1. gaseous TaEt, name: ethyltantalum: PBE0-D3(BJ)//ωB97X-D3(BJ) quintet-state electronic energy with respect to the triplet state 0.08 eV
2. the aqueous cleavage of the Si-Si bond of SiH(OH)-SiH2 in the ring SiH(OH)(SiH2)3 (a cluster model of amorphous silicon) by HF, 3 further explicit waters, etchant at 1 mol/L, associative path: B3LYP-D4/C-PCM (remark: this method missed its lab check) free energy rise between the two structures that determine the ωB97M-V barrier (25 °C) 60.0 kJ/mol